Crystal  Space group  System  Method  Lowest q = 0 optical phonon frequency ν_opt (minus sign if imaginary) [cm⁻¹]
SnSi₃S₈  C2  -  MACE-MPA-0 (machine-learned potential)  75.39
AuSi₆F₅  Cmcm  -  PET-MAD-S 1.6+D3(BJ) (machine-learned potential)  -224.8
TaCoGa₂  Cmcm  -  DFT (PBEsol)  90.53
Nb₈Ru₃Zn  P4/mmm  -  DFT (r2SCAN)  44.75
Ge₅S₂Se₂Te  C2/m  -  PET-OMat-S (machine-learned potential)  -137.2
CS2  P42/mnm  at 0.5 GPa  HSE06+D3  46.87
Hf₅Rh  C2/m  -  MACE-MPA-0 (machine-learned potential)  55.50
VRuFePt  Pmmm  -  MACE-MPA-0 (machine-learned potential)  89.90
Co₂Pd₂Ni  I4mm  -  EAM (force field)  97.80
AuPbTeF  P4/nmm  -  DFT (r2SCAN)  -50.75
CuIn₄MnSe₈  R3m  -  PET-OMat-S (machine-learned potential)  37.44
Y₂CuAl  P4/mmm  -  DFT (PBEsol)  110.3
Cs₃TlF₄  R3m  -  SevenNet-l3i5 (machine-learned potential)  37.95
CaWF6  Fm-3m  -  PET-MAD-S 1.6 (machine-learned potential)  79.85
Hf4Si2CN  P-3m1  -  hybrid DFT (HSE06)  67.05
AuAlSe₂  R-3m  -  DFT (PBEsol)  62.27
PdAu4  Immm  -  EAM (force field)  43.25
TaRh₅  Cmmm  -  DFT (PBEsol)  134.4
Bi₆Se₅  C2/m  -  DFT (PBEsol)  -50.39
Co2PtNi  Pmmm  -  DFT (r2SCAN)  106.3
PtPd3Fe4  I4/mmm  -  PET-OMat-S (machine-learned potential)  109.1
ZnRhSi2  Pmmn  -  PET-OMat-S (machine-learned potential)  73.72
C₈H₆S₂  P2₁/c  strained +1.2% in shear between [001] and [010]  rVV10  35.76
In6GaSb7  R3  -  DFT (PBEsol)  43.95